Computed values

| Compound | System | Functional | Remark | Quadrupole coupling constant C_Q of ¹¹⁵In [MHz] | Quadrupole asymmetry parameter η |
|---|---|---|---|---|---|
| amorphous In-Ga oxide (In:Ga = 2:1) | In atom (bonded to 5 O; 3.88 Å from the defect) at an O vacancy holding two H (charge +2; as one H on metal and a hydroxyl; the missing O was bonded to 1 In and 2 Ga; nearest metals Ga at 2.0 Å, Ga at 2.1 Å, In at 2.4 Å, In at 3.0 Å and Ga at 3.7 Å) | r2SCAN meta-GGA | such values missed their lab check, which had only other elements; a learned potential made the glass | 131 | 0.72 |